Computed values

formula; space group; system; functional; density of states within about 0.4 eV of the Fermi level [states/eV per atom]
InCuGa2O4; P-1; Br substituting for O (site 2 of 4), 1 in 16; r2SCAN+rVV10; 0.106